First-principles data

compound	symmetry	functional	remark	result
triclinic GaPSeS3	P1	r²SCAN	signs depend on the cell's orientation	r52 4.14 pm/V; r41 3.99 pm/V; r63 3.70 pm/V; r23 -1.81 pm/V; r51 1.62 pm/V; r13 1.60 pm/V
hexagonal lanthanum silver tin sulfide (La3AgSnS7)	P63	r²SCAN	signs depend on the cell's orientation	r13 0.60 pm/V; r51 -0.47 pm/V; r33 -0.44 pm/V; r41 0.08 pm/V
monoclinic CaLaGa3OS6	P21	r²SCAN	signs depend on the cell's orientation	r43 -0.23 pm/V; r61 -0.16 pm/V
tetragonal aluminum bismuth antimonide (Al2BiSb)	I-42d	r²SCAN and r²SCAN+rVV10	signs depend on the cell's orientation	r41 2.06 pm/V; r63 2.00 pm/V